First-principles data

According to PBEsol, Sc2GaSb in Cmcm (remark: without LO-TO splitting) has an ω_max(Γ) of 249 cm-1.
According to SG4, ScInSe3 in R3m (in the unit cell of YInSe3) has a computed direct gap Eg,dir of 0.646 eV.
According to RS-DDH, Rb2LiAuH6 in I4/mmm (uniaxial strain ∥ [100]: +0.5%) has a computed direct gap Eg,dir of 4.718 eV.
According to r2SCAN, SnCo2SeS2 in C2/m has a computed bandgap of 0.00 eV.